First-principles data

[r²SCAN+rVV10] KNa3Cl4 (space group Pm-3m): ρ = 2.14 g cm⁻³, formation energy with respect to competing phases = 48 meV/atom, E_coh per atom = 3.33 eV/atom
[r2SCAN] Be4RbSb3 (space group R-3m): B0 = 44 GPa
[r²SCAN+rVV10] Cl3Pd (space group P2_1/c): maximum local magnetic moment = 0.66 Bohr magnetons, saturation magnetic polarisation Js = 0.00 T, energy change from FM to the most stable non-FM ordering = -11.8 meV per magnetic atom
[r2SCAN] BrTeTi (space group Pm): heat of formation = -1.07 eV/atom
[r2SCAN] Al2Cu9Li5Si4 (space group P3m1): ρ = 5.05 g cm⁻³, formation energy with respect to competing phases = 54 meV/atom, E_coh per atom = 3.62 eV/atom, D(EF) = 0.20 per eV per atom
[r²SCAN+rVV10] MnS6Ti2 (space group P-3m1) (remark: the magnetic order is undecided): total magnetic moment per atom = 0.33 μB/atom
[r2SCAN] Mg4CoNi3Si4 (space group Pm): heat of formation = -0.38 eV/atom
[an independent-particle absorption spectrum with spin-orbit coupling (PBE, with HSE06's shift)] Lu2AgAuTe4 (space group P21), gap: HSE06, wavelength: 589, thickness: 500: calculated absorption onset offset E_onset − Eg including SOC = 0.46 eV, polarization anisotropy of the absorption onset with spin-orbit coupling = 0.05 eV, α_SOC(589 nm) = 5.33 per μm, upper limit of solar power conversion efficiency (PCE) for a 500 nm film with SOC included = 21.4 %, refractive index n at 589 nm (with SOC) = 4.00, birefringence at 589 nm with SOC = 0.567
[r2SCAN] CuLuO2 (space group P6_3/mmc): total magnetic moment per atom = 0.00 μB/atom
[r2SCAN] O6RuSr2Ti (space group P4/mbm): mean atomic volume = 12.0 Å^3/atom
[r2SCAN] YB6 (space group Pm-3m): total magnetic moment per atom = 0.00 μB/atom
[r2SCAN] defect chalcopyrite Ga2S4Zn: ρ = 3.77 g cm⁻³, E_coh per atom = 3.60 eV/atom; vs lab value: density = 3.8 g/cm³ (defect chalcopyrite, structure assignment uncertain)